With PBE0-D3(BJ)//ωB97X-D3(BJ), we obtain for gaseous WOI (name: iodooxotungsten) (remark: not checked against measurements; a ground state's spin is unsure) an adiabatic electron affinity of 1.70 eV.

Calculations on gaseous CH3CHNHC(N(CH3)2)NCH(CH3)2 with ωB97M-V//ωB97X-D3(BJ) (remark: not checked against measurements) yield an adiabatic electron affinity of 0.22 eV.

Calculations on gaseous SiF2(OCH2CF3) (name: difluoro(2,2,2-trifluoroethoxo)silicon) with ωB97M-V//ωB97X-D3(BJ) (remark: not checked against measurements) yield an adiabatic electron affinity of 2.67 eV.

Calculations on gaseous CH3CH2CH(CH3)NHC(CH3)CH2CH3 with ωB97M-V//ωB97X-D3(BJ) (remark: not checked against measurements; the ion is at best metastable) yield an adiabatic electron affinity of -0.03 eV.

With r²SCAN-D4//ωB97X-D3(BJ), we obtain for gaseous SiF3(OCH2CF3) (name: trifluoro(2,2,2-trifluoroethoxy)silane) (remark: not checked against measurements; the ion is at best metastable) an adiabatic electron affinity of -0.07 eV and an anion vertical detachment energy of 2.53 eV.

Calculations on gaseous SbMe2(NHMe) (name: dimethyl(methylamido)antimony) with PBE0-D3(BJ)//ωB97X-D3(BJ) (remark: not checked against measurements; the ion is at best metastable) yield an adiabatic electron affinity of -0.64 eV and an anion vertical detachment energy of 0.57 eV.

With ωB97M-V//ωB97X-D3(BJ), we obtain for gaseous Hf(NMe2)2(NEtMe) (name: bis(dimethylamido)(ethylmethylamido)hafnium) (remark: not checked against measurements; more diffuse functions might bind the anion more) an adiabatic electron affinity of 0.12 eV and an anion vertical detachment energy of 0.17 eV.

With ωB97M-V//ωB97X-D3(BJ), we obtain for gaseous AlMe2(nBu) (name: butyldimethylaluminium) (remark: not checked against measurements; the ion is at best metastable) an adiabatic electron affinity of -0.15 eV and an anion vertical detachment energy of 0.59 eV.

Calculations on gaseous InCl(NHtBu) (name: (tert-butylamido)chloroindium) with ωB97M-V//ωB97X-D3(BJ) (remark: not checked against measurements) yield an adiabatic electron affinity of 2.62 eV.

Calculations on gaseous Hf(iPr)(OMe)2 (name: isopropyldimethoxohafnium) with ωB97M-V//ωB97X-D3(BJ) (remark: not checked against measurements) yield an adiabatic electron affinity of 0.38 eV.

Calculations on gaseous Hf(NEt2)2 (name: bis(diethylamido)hafnium) with B2GP-PLYP-D3(BJ)//ωB97X-D3(BJ) (remark: not checked against measurements; spin-contaminated; more diffuse functions might bind the anion more) yield an adiabatic electron affinity of -0.03 eV and an anion vertical detachment energy of 0.12 eV.

Calculations on gaseous HfI(NMe2)3 (name: tris(dimethylamido)iodohafnium) with ωB97M-V//ωB97X-D3(BJ) (remark: not checked against measurements; the ion is at best metastable; a dipole-bound anion wouldn't show in this basis) yield an adiabatic electron affinity of -0.22 eV.

Calculations on gaseous NbI (name: niobium monoiodide) with B2GP-PLYP-D3(BJ)//ωB97X-D3(BJ) (remark: not checked against measurements; a ground state's spin is unsure) yield an adiabatic electron affinity of 1.18 eV.

Calculations on gaseous BBr(SH) (name: bromo(sulfanyl)boron) with ωB97M-V//ωB97X-D3(BJ) (remark: not checked against measurements) yield an adiabatic electron affinity of 1.33 eV.

With PBE0-D3(BJ)//ωB97X-D3(BJ), we obtain for gaseous Si(iBu)F3 (name: trifluoro(isobutyl)silane) (remark: this method's mean absolute error is over its lab check's limit; the ion is at best metastable; a dipole-bound anion wouldn't show in this basis) an adiabatic electron affinity of -0.75 eV.

Calculations on gaseous TiCl2(OH) (name: dichloro(hydroxo)titanium) with CCSD(T)//ωB97X-D3(BJ) (remark: not checked against measurements; a structure keeps a stray imaginary mode) yield an adiabatic electron affinity of 1.28 eV and an anion vertical detachment energy of 1.77 eV.

Calculations on gaseous SiF3(OiPr) (name: trifluoro(isopropoxy)silane) with ωB97M-V//ωB97X-D3(BJ) (remark: not checked against measurements; the ion is at best metastable; a dipole-bound anion wouldn't show in this basis) yield an adiabatic electron affinity of -0.72 eV.

With ωB97M-V//ωB97X-D3(BJ), we obtain for gaseous Hf(tBu)Cl2 (name: (tert-butyl)dichlorohafnium) (remark: not checked against measurements) an adiabatic electron affinity of 0.96 eV.

Calculations on gaseous SiCl(OMe)3 (name: chlorotrimethoxysilane) with B2GP-PLYP-D3(BJ)//ωB97X-D3(BJ) (remark: not checked against measurements; the ion is at best metastable) yield an adiabatic electron affinity of -0.83 eV and an anion vertical detachment energy of 1.96 eV.

With B2GP-PLYP-D3(BJ)//ωB97X-D3(BJ), we obtain for gaseous Ru(allyl) (name: (allyl)ruthenium) (remark: not checked against measurements; a ground state's spin is unsure; lacks the spin-orbit correction) an adiabatic electron affinity of 0.35 eV.

With PBE0-D3(BJ)//ωB97X-D3(BJ), we obtain for gaseous RhF (name: rhodium monofluoride) (remark: not checked against measurements; a ground state's spin is unsure) an adiabatic electron affinity of 1.28 eV.

With CCSD(T)//ωB97X-D3(BJ), we obtain for gaseous SeHCl (name: chlorohydridoselenium) an adiabatic electron affinity of 1.64 eV.

Calculations on gaseous Al(vinyl) (name: vinylaluminium) with r²SCAN-D4//ωB97X-D3(BJ) (remark: not checked against measurements; more diffuse functions might bind the anion more; the ion is at best metastable) yield an adiabatic electron affinity of 0.41 eV and an anion vertical detachment energy of 0.44 eV.

Calculations on gaseous Si(GeH3)(OMe)2 (name: (germyl)dimethoxosilicon) with ωB97M-V//ωB97X-D3(BJ) (remark: not checked against measurements) yield an adiabatic electron affinity of 1.75 eV.

With ωB97M-V//ωB97X-D3(BJ), we obtain for gaseous CuCp(C2H4) (name: (cyclopentadienyl)(ethylene)copper) (remark: not checked against measurements; the ion is at best metastable; a dipole-bound anion wouldn't show in this basis) an adiabatic electron affinity (the anion is rearranged) of -0.20 eV.

Calculations on gaseous SeOCl (name: chlorooxoselenium) with r²SCAN-D4//ωB97X-D3(BJ) (remark: this method's mean absolute error is over its lab check's limit; a ground state's spin is unsure) yield an adiabatic electron affinity of 2.08 eV.

With B2GP-PLYP-D3(BJ)//ωB97X-D3(BJ), we obtain for gaseous BS (name: boron monosulfide) an adiabatic electron affinity of 2.21 eV.

With ωB97M-V//ωB97X-D3(BJ), we obtain for gaseous Ge(SiCl3)Cl2 (name: dichloro(trichlorosilyl)germanium) (remark: not checked against measurements) an adiabatic electron affinity of 3.73 eV.

With ωB97M-V//ωB97X-D3(BJ), we obtain for gaseous InH2(PMe3) (name: dihydrido(trimethylphosphine)indium) (remark: not checked against measurements) an adiabatic electron affinity of 0.94 eV.

With ωB97M-V//ωB97X-D3(BJ), we obtain for gaseous BF2I (name: difluoroiodoborane) (remark: not checked against measurements) an adiabatic electron affinity of 0.24 eV and an anion vertical detachment energy of 1.84 eV.

With PBE0-D3(BJ)//ωB97X-D3(BJ), we obtain for gaseous Hf(OMe)3(SMe) (name: (methanethiolato)trimethoxohafnium) (remark: not checked against measurements; the ion is at best metastable; a dipole-bound anion wouldn't show in this basis) an adiabatic electron affinity of -0.32 eV.

Calculations on gaseous FeBr(CO)3 (name: bromotricarbonyliron) with B2GP-PLYP-D3(BJ)//ωB97X-D3(BJ) (remark: not checked against measurements; a ground state's spin is unsure; spin-contaminated) yield an adiabatic electron affinity of 2.04 eV.